ZrTiClF5 in I4mm by r²SCAN (remark: not the ground state) => highest Gamma-point phonon wavenumber of the calculated cell 539.1 1/cm, maximum atom-resolved spin moment 1.378 Bohr magnetons
SSbTe in P-1, #2 by LDA => highest Gamma-point phonon wavenumber of the calculated cell 307.3 1/cm
AlFO4SiSr in C2/c, #15 by r²SCAN => highest Gamma-point phonon wavenumber of the calculated cell 942.5 1/cm
AlCl3 in R-3c, #167 by PET-OMat-S (machine-learned potential) => highest Gamma-point phonon wavenumber of the calculated cell 353.2 1/cm
Al6Mn3NbV2 in Imm2, #44 by HSE06 => highest Gamma-point phonon wavenumber of the calculated cell 454.2 1/cm, mixing enthalpy with respect to F-43m VMnAl2 and F-43m NbMnAl2 4.643 meV atom⁻¹
As3Bi4Hf4Sb in I4mm, #107 by r²SCAN => highest Gamma-point phonon wavenumber of the calculated cell 199.9 1/cm
Al4AsSb3 in P21, #4 by r²SCAN => highest Gamma-point phonon wavenumber of the calculated cell 333.5 1/cm, mixing enthalpy with respect to Pa-3 AlAs and Pa-3 AlSb 20.06 meV atom⁻¹
Cu2FrRbTe2 in C2/m, #12 by GGA-PBEsol => highest Gamma-point phonon wavenumber of the calculated cell 181.3 1/cm
Y2PdPtAu2Ag2 in C222 by MACE-MPA-0 (machine-learned potential) (remark: doubtful: it relaxed to a cell whose proportions differ from the given one's by over 8%) => highest Gamma-point phonon wavenumber of the calculated cell 162.6 1/cm, mixing enthalpy with respect to I-4m2 YPdAuAg and I-4m2 YPtAuAg -1.801 meV atom⁻¹
Al3GaN3P in Cm by r²SCAN => highest Gamma-point phonon wavenumber of the calculated cell 671.3 1/cm, mixing enthalpy with respect to Cm Ga4N3P and Cm Al4N3P 4.877 meV atom⁻¹
TiSe2 in P21/c by r²SCAN => highest Gamma-point phonon wavenumber of the calculated cell 282.2 1/cm
SrNi2Zn2 in Fmmm by MACE-MPA-0 (machine-learned potential) => highest Gamma-point phonon wavenumber of the calculated cell 196.8 1/cm
Fe5Ge in C2/m, #12 by r²SCAN (remark: doubtful) => highest Gamma-point phonon wavenumber of the calculated cell 299.5 1/cm
Ag2Al2SSeTe2 in C2, #5 by r²SCAN => highest Gamma-point phonon wavenumber of the calculated cell 402.1 1/cm, mixing enthalpy with respect to C2 Ag2Al2STe3 and C2 Ag2Al2SSe3 9.653 meV atom⁻¹
TeZr in P4/nmm, #129 by SevenNet-l3i5 (machine-learned potential) => highest Gamma-point phonon wavenumber of the calculated cell 155.6 1/cm
Fr2SSe2 in Cmc21, #36 by r²SCAN => highest Gamma-point phonon wavenumber of the calculated cell 357.1 1/cm
Ca6Se5 in C2/m by LDA => highest Gamma-point phonon wavenumber of the calculated cell 258.7 1/cm
BaMgSe2 in P4/mmm, #123 by GGA-PBEsol => highest Gamma-point phonon wavenumber of the calculated cell 190.3 1/cm
CdHg2S3 in P1, #1 by rVV10 => highest Gamma-point phonon wavenumber of the calculated cell 315.3 1/cm, mixing enthalpy with respect to P3221 HgS and P3221 CdS 9.991 meV atom⁻¹
Ba3Cd2Sb4 in C2/m, #12 by GGA-PBEsol => highest Gamma-point phonon wavenumber of the calculated cell 168.9 1/cm
CaMgSe2 in P4/mmm, #123 by GGA-PBEsol => highest Gamma-point phonon wavenumber of the calculated cell 240.9 1/cm, mixing enthalpy with respect to Fm-3m MgSe and Fm-3m CaSe 57.48 meV atom⁻¹
Zr3Ti in Pm-3m by PET-OMAD-S (machine-learned potential) => highest Gamma-point phonon wavenumber of the calculated cell 154.0 1/cm, alloy formation energy referenced to the Fm-3m phases of zirconium and titanium 28.31 meV atom⁻¹
InMg2NaS2Se2 in Fmm2, #42 by HSE06 => highest Gamma-point phonon wavenumber of the calculated cell 322.2 1/cm, mixing enthalpy with respect to I-42m NaMg2InSe4 and I-42m NaMg2InS4 4.505 meV atom⁻¹
Be4CdSe6Zn in P1, #1 by HSE06 => highest Gamma-point phonon wavenumber of the calculated cell 524.7 1/cm, mixing enthalpy with respect to Cc Be2ZnSe3 and Cc Be2CdSe3 4.821 meV atom⁻¹